Simulation summary

compound, space group, system, method, remark, "formation energy relative to that of B's most stable site (extreme Si-rich limit, where a native defect costs no energy) [eV]"
zirconium disilicide (ZrSi₂), Cmcm, "Si-site B (BSi), Si (4c), 1NN: Si, 2.39 Å", DFT (r2SCAN), not checked against measurements, 0.04